Formula  Space group  System  Functional  Result
trigonal Rb2Ba2Mn3TeO12  P-3m1, #164  -  r2SCAN+U  density 5.21 g/cm³; energy above competing phases 48 meV/atom
triclinic InMo3O6  P1, #1  -  r2SCAN meta-GGA  density 5.43 g/cm³; energy above competing phases 157 meV/atom; cohesive energy 5.38 eV/atom
orthorhombic Pd3GeSb2  Pnma, #62  -  r2SCAN meta-GGA  density 9.08 g/cm³; energy above competing phases 54 meV/atom; cohesive energy 3.91 eV/atom; states at Fermi level 0.39 per eV per atom
hexagonal Ta2VRe3  P63/mmc, #194  -  r2SCAN meta-GGA  density 16.88 g/cm³; energy above competing phases 247 meV/atom; cohesive energy 7.44 eV/atom; states at Fermi level 0.91 per eV per atom
Tl4WO5  I4  -  r2SCAN meta-GGA  density 9.85 g/cm³; cohesive energy 4.49 eV/atom
rhombohedral Zr6ON6  R3m, #160  -  r2SCAN meta-GGA  density 6.84 g/cm³; energy above competing phases 93 meV/atom; cohesive energy 7.09 eV/atom; states at Fermi level 0.05 per eV per atom
trigonal ScGeTe3  P-31m, #162  -  r2SCAN meta-GGA  density 5.08 g/cm³; energy above competing phases -31 meV/atom; cohesive energy 3.72 eV/atom
orthorhombic Cs2GeCl4  P21212, #18  -  r2SCAN+rVV10  density 3.15 g/cm³; energy above competing phases 60 meV/atom; cohesive energy 3.30 eV/atom
orthorhombic EuYRh6B4  Pmmm, #47  -  r2SCAN meta-GGA  density 9.46 g/cm³; energy above competing phases 22 meV/atom; cohesive energy 6.02 eV/atom; states at Fermi level 0.58 per eV per atom
tetragonal La2HfN3  P4/nmm, #129  -  r2SCAN meta-GGA  density 7.99 g/cm³; energy above competing phases 51 meV/atom; cohesive energy 6.41 eV/atom; states at Fermi level 0.23 per eV per atom
KLiFe2Si4O12  C2/m  -  r2SCAN+U  density 3.28 g/cm³
hexagonal Mn3MoN4  P63/mmc, #194  -  r2SCAN meta-GGA  density 6.84 g/cm³; energy above competing phases 7 meV/atom; cohesive energy 4.92 eV/atom; states at Fermi level 0.12 per eV per atom
monoclinic LiPrSi2O6  C2/c, #15  -  r2SCAN meta-GGA  density 4.31 g/cm³; energy above competing phases 69 meV/atom
triclinic Sr2ZrSnSi2O10  P-1, #2  -  r2SCAN meta-GGA  density 4.72 g/cm³; energy above competing phases 11 meV/atom; cohesive energy 6.23 eV/atom
MnAl7Nb8O31F  Pm  -  r2SCAN0  density 4.42 g/cm³; energy above competing phases 29 meV/atom
orthorhombic K2Sc12Ge3PS11  Ama2, #40  -  r2SCAN meta-GGA  density 3.27 g/cm³; energy above competing phases 10 meV/atom; cohesive energy 5.22 eV/atom; states at Fermi level 0.11 per eV per atom
orthorhombic Rb3NbO4  Pnma, #62  -  r2SCAN meta-GGA  density 3.96 g/cm³; energy above competing phases -127 meV/atom; cohesive energy 4.86 eV/atom
CsTlCuVTe4  Cc  -  r2SCAN+rVV10  density 5.95 g/cm³; cohesive energy 3.29 eV/atom
hexagonal nickel tellurite (NiTeO3)  P6322, #182  -  r2SCAN+U  density 5.12 g/cm³; energy above competing phases 18 meV/atom
orthorhombic Ge2VO6  Cmmm, #65  -  r2SCAN+U  density 5.69 g/cm³; energy above competing phases 0 meV/atom
orthorhombic BeSiAs2  Pmc21, #26  -  r2SCAN meta-GGA  density 4.10 g/cm³; energy above competing phases 16 meV/atom; cohesive energy 3.83 eV/atom
MoPd  P4/nmm  no spin  r2SCAN meta-GGA  density 11.10 g/cm³; cohesive energy 4.88 eV/atom; states at Fermi level 0.659 per eV per atom
trigonal InHf3S6  P-31m, #162  -  r2SCAN meta-GGA  density 5.27 g/cm³; energy above competing phases 34 meV/atom; cohesive energy 5.51 eV/atom; states at Fermi level 0.31 per eV per atom
tetragonal Hf5RhGa2  I4/mcm, #140  -  r2SCAN meta-GGA  density 12.14 g/cm³; energy above competing phases 80 meV/atom; cohesive energy 5.87 eV/atom; states at Fermi level 0.72 per eV per atom